First-principles data

We ran LC-ωPBE-D3(BJ)/SMD//B3LYP-D4 on H3O⁺-mediated Si–N hydrolysis in the SiN_x cluster model Si(NH2)2F-NH2 in aqueous acid (3 further explicit waters, etchant at 1 mol/L, associative path) (remark: this method missed its lab check) and found that its G(fifth intermediate, adduct) − G(separated reactants) at 25 °C is -52.9 kJ/mol, its TS5 Gibbs energy minus the sum of the isolated reactant Gibbs energies (3 H transfers, T = 25 °C) is -45.7 kJ/mol, its Gibbs free energy of intermediate 6 (adduct) relative to the separated reactants at 25 °C is -127.9 kJ/mol, its ΔG‡ of the Si-N bond-breaking transition state TS6 with respect to the separated reactants at 25 °C is -85.0 kJ/mol and its relative Gibbs energy of the post-reaction complex (25 °C, separated reactants as zero) is -124.4 kJ/mol.
We ran LC-ωPBE-D3(BJ)/SMD//B3LYP-D4 on the aqueous cleavage of the Si-N bond of Si(NHSiH3)2F-NHSiH3 (a cluster model of silicon nitride) by water (helped by NH4⁺) (3 further explicit waters, etchant at 1 mol/L, associative path) (remark: this method missed its lab check) and found that its G(fifth intermediate, adduct) − G(separated reactants) at 25 °C is 18.0 kJ/mol, its Gibbs free energy of the fourth transition state (Si-N bond cleavage) relative to the separated reactants at 25 °C is 28.6 kJ/mol and its relative Gibbs energy of the post-reaction complex (25 °C, separated reactants as zero) is -10.7 kJ/mol.